compound; space group; case; method; remark; result
Ga4AlBP4Sb2; No. 8; with the lattice vectors of Ga4AlBAs4Sb2; DFT (r2SCAN); -; electron effective mass 0.10 m₀
Cu2MnGa; Fm-3m; -; DFT-LDA; -; net magnetic moment μ 0.87 μ_B/atom
GaIn4AsSb4; R3m; -; DFT (r2SCAN); -; V/N 32.8 Å3/atom
RhAuCu4; No. 47; +3% (001) biaxial strain, out-of-plane dimension fixed; DFT (r2SCAN); doubtful; energy relative to the unstrained structure 23.11 meV/atom
CaMn3SiGe3O12; No. 148; with the lattice vectors of CaCu3SiGe3O12; PBE0; -; net magnetic moment μ 0.75 μ_B/atom
MnP-type ZrTe; -; [010], [001] shear strain component = +3%; DFT (PBEsol); -; "density of states N(E) averaged over approximately E_F ± 0.2 eV 0.411 states/eV per atom; energy relative to the unstrained structure 3.282 meV/atom; shear stress 1.467 GPa"
Ti2CoCu; No. 123; with the lattice vectors of Ti2CoAu; PBEsol+SOC; -; "density of states N(E) averaged over approximately E_F ± 0.2 eV 1.397 states/eV per atom; largest atomic spin magnetic moment 0.749 μB; maximum magnitude of the site-projected orbital moment 0.039 μB"
NbWMoTe6; P3m1; -; rVV10; -; V/N 27.0 Å3/atom
C2H8ClNOSi; No. 2; -; rVV10; -; V/N 10.5 Å3/atom
RhSnTe; No. 14; biaxial ε_∥ = -3%, (010) plane; r²SCANh; -; theoretical E_g (direct) 0.782 eV
ZnTa2O6; P42/mnm; -; DFT (PBEsol); without LO-TO splitting; maximum zone-center phonon frequency (no LO-TO splitting) 878 cm-1
ordered Mg0.25Hg0.75S; No. 160; biaxial ε_∥ = +3%, (11-20) plane; DFT-LDA; -; theoretical E_gap 0.00 eV
MgNa2SnSe4; I-4; -; DFT-LDA; -; electron effective mass 0.23 m₀
Pt4SSe6Te; No. 156; -; r²SCAN+D3(BJ); -; E_f -0.43 eV per atom
AgC5N6H3; No. 14; -1.2% uniaxial strain parallel to [001]; DFT (PBEsol); -; "energy relative to the unstrained structure 0.248 meV/atom; longitudinal stress in uniaxial tension (+) or compression (−) -0.654 GPa"
LaCoIrAsP; No. 21; -; hybrid DFT (HSE06); -; lowest zone-centre optic mode frequency (negative when imaginary) 54.14 cm-1